Compound & Symmetry & Functional & Lightness in the CIE L*a*b* color space & CIELAB a* & CIELAB b* (+ yellow, − blue) & C* value in CIELAB color space \\
\hline
Pd$_5$Si & C2/m & r2SCAN meta-GGA & 83 & 0.00 & 5 & 5 \\
Y$_2$IrZn & Fm-3m & r2SCAN meta-GGA & 63 & 5 & -8 & 9 \\
BaSr$_7$Nb$_8$O$_{24}$ & Pm-3m & r2SCAN meta-GGA & 65 & 51 & 67 & 85 \\
ScPd$_2$Cd & Fm-3m & r2SCAN meta-GGA & 67 & 3 & -1 & 3 \\
MgHf$_2$In$_3$ & Cmmm & r2SCAN meta-GGA & 78 & 0.00 & -4 & 4 \\
YMg3Cu3 & P63/m & r2SCAN meta-GGA & 87 & -1 & 6 & 6 \\
HfZr2RhAu2Al3 & Amm2 & r2SCAN meta-GGA & 75 & 4 & -2 & 4 \\
NbRhGa$_2$ & P4/mmm & r2SCAN meta-GGA & 78 & -2 & 6 & 7 \\
Sc$_4$Pt$_2$Ga & R-3m & r2SCAN meta-GGA & 72 & 4 & 8 & 9 \\
Zn5Al & P4/mmm & r2SCAN meta-GGA & 93 & 6 & 3 & 6 \\
CrMn$_2$Ru & Fm-3m & r2SCAN meta-GGA & 74 & 3 & -5 & 6 \\
YRhP & I4$_1$md & r2SCAN meta-GGA & 78 & -5 & 5 & 7 \\